DFT-r2SCAN predicts that gadolinium fluorosulfide (P4/nmm, No. 129) (calculated at 600 K) has a cubic forces at classical thermal displacements percent of harmonic of 19, a four phonon percent of heat carrying phonons scattering of 11 and a tunnelling percent of conductivity of 10.

r2SCAN+U predicts that MgNi2O3 (P-3m1) (at 600 K) has a cubic forces at classical thermal displacements percent of harmonic of 23, a four phonon percent of heat carrying phonons scattering of 11 and a tunnelling percent of conductivity of 5.

r2SCAN+U gives BaMn2(PO4)2 (R-3) (at 300 K) a cubic forces at classical thermal displacements percent of harmonic of 14, a four phonon percent of heat carrying phonons scattering of 11 and a tunnelling percent of conductivity of 12.

r2SCAN+U gives NiGa2TeO6 (C2/c) (at 600 K) a cubic forces at classical thermal displacements percent of harmonic of 22, a four phonon percent of heat carrying phonons scattering of 10 and a tunnelling percent of conductivity of 15.